amorphous SiO₂ with 4.1 OH/nm², reaction OH* + PhSH → SPh* + H2O (PhSH = benzenethiol), cell footprint 1.45 nm² | ωB97M-V//r2SCAN+rVV10 (remark: not checked against measurements; one patch of a glass that a learned potential made; the slab has a lower form) | E(adsorbed products) − E(separated reactants): -0.07 eV | reaction energy from the separated reactants to the separated products: 0.19 eV | product desorption energy: 0.27 eV
reaction CNH(a) → CN(a) + H(a) on δ-Ni₂Si(100), Ni termination, b < a < c axis convention | rev-vdW-DF2 (remark: not checked against measurements) | energy change of the surface reaction, each species adsorbed on its own: -0.12 eV
conversion of adsorbed CHCHCHCHCH and adsorbed oxygen into adsorbed CHCHCHCHC and adsorbed OH on Ir(111) | rev-vdW-DF2 (remark: not checked against measurements) | energy change of the surface reaction, each species adsorbed on its own: -0.01 eV
native cobalt oxide, modelled as wurtzite CoO(0001) with 5.7 bridging OH/nm², reaction [C2H3O2]* + HfCl4 → Cl* + [C2H3O2]HfCl3* at a full inhibitor layer of acetic acid (bound by AcOH + OH* → C2H3O2* + H2O; 5.7 per nm²), less one molecule per cell,, cell footprint 1.40 nm² | HSE06-D3(BJ)//r2SCAN+rVV10 (remark: not checked against measurements; other bonds change too) | E(adsorbed products) − E(separated reactants): -1.97 eV
clean copper (111) surface, reaction Ru(tmm)(CO)3 → Ru(tmm)(CO)2* + CO* (Ru(tmm)(CO)3 = tricarbonyl(trimethylenemethane)ruthenium) at a full inhibitor layer of butylphosphonic acid (bound by BuPO3H2 → PC4H10O3* + ½ H2; 5.4 per nm²), cell footprint 1.48 nm² | rev-vdW-DF2//r2SCAN+rVV10 (remark: not checked against measurements; a product has no bond to the surface, and might desorb; a surface atom is drawn up, over an unknown barrier; the inhibitors move aside, over an unknown barrier) | E(adsorbed products) − E(separated reactants): 2.28 eV
SiBr₃N(CH₃)₂_ads → SiBr₂N(CH₃)₂_ads + Br_ads on silicon-terminated TiSi₂(111) with the C54 structure | rev-vdW-DF2 (remark: not checked against measurements) | energy change of the surface reaction, each species adsorbed on its own: -1.11 eV
reaction B2* → 2 B* on Al-terminated θ-CuAl2(001) | RPBE//rev-vdW-DF2 (remark: not checked against measurements) | energy change of the surface reaction, each species adsorbed on its own: 0.03 eV
the reaction C2H6* → 2 CH3* on Al-terminated Al3Ti(110) | rev-vdW-DF2 (remark: not checked against measurements) | energy change of the surface reaction, each species adsorbed on its own: 0.53 eV
hydroxyl-terminated β-Ga₂O₃(010), 5.8 terminal OH and 5.8 bridging OH per nm², reaction O-H* + (O)2GaEt* → (O)3Ga* + C2H6 (later ligand exchange; following O-H* + GaEt3 → O-GaEt2* + C2H6 and then O-H* + O-GaEt2* → (O)2GaEt* + C2H6; the grafted Ga is bonded to two O and two OH of the surface), cell cross-section 1.37 nm² parallel to the surface | RPBE//r2SCAN+rVV10 (remark: not checked against measurements) | reaction energy to the separated products: -0.02 eV | reaction energy, final state = products on the surface before desorption: 0.28 eV | E_des of the gaseous product: -0.30 eV
the reaction MoO2(CH3)Br* → MoO2Br* + CH3* on Mo(110) | rev-vdW-DF2 (remark: this method puts whole depositions too far uphill) | energy change of the surface reaction, each species adsorbed on its own: -0.28 eV
*SiH₂Cl → *SiH₂ + *Cl on the Co/Si-terminated CoSi₂(110) facet | RPBE//rev-vdW-DF2 (remark: not checked against measurements) | energy change of the surface reaction, each species adsorbed on its own: 0.11 eV
As₂Se₃ in the amorphous state, reaction As-Se + H2O → As-OH + H-Se of one molecule with one As-Se bond, at one 2.4 Å bond picked as typical, with the attacked As bonded to 3 Se, and the leaving Se to 1 Se and 1 As at an angle of 97° to the bond | r2SCAN on r2SCAN+rVV10 geometries (remark: the same calculation in r2SCAN+rVV10 missed its lab check on reaction energies; a learned potential made the glass) | E(product) − E(empty glass) − E(free molecule): 0.85 eV
reaction AlH2(Cp)* → AlH2* + (Cp)* on Al-terminated Al3Ta(110) | rev-vdW-DF2 (remark: this method puts whole depositions too far uphill) | energy change of the surface reaction, each species adsorbed on its own: 0.69 eV
the reaction SiF2* → SiF* + F* on Si-terminated NiSi2(111) | optB88-vdW//rev-vdW-DF2 (remark: not checked against measurements) | energy change of the surface reaction, each species adsorbed on its own: 0.00 eV
(111) surface of silicon with one H atop every top-layer Si atom, etch step (*Si)2SiCl2 → the surface without it + SiCl2(g) (SiCl2 leaving; once the site has reacted with 1 HCl), simulation cell with a 1.15 nm² cross-section parallel to the surface | RPBE//r2SCAN+rVV10 (remark: not checked against measurements) | ΔEr for forming the adsorbed products, before they desorb: 1.83 eV
amorphous MoO3 with 4.1 OH per nm² (a model of molybdenum's native oxide), reaction Ru(C6H6)(chd) → C12H13Ru* + H* (by C-H scission; Ru(C6H6)(chd) = (benzene)(1,3-cyclohexadiene)ruthenium), 1.46 nm² cell | optB88-vdW//r2SCAN+rVV10 (remark: not checked against measurements; one patch of a glass that a learned potential made) | E(adsorbed products) − E(separated reactants): -1.17 eV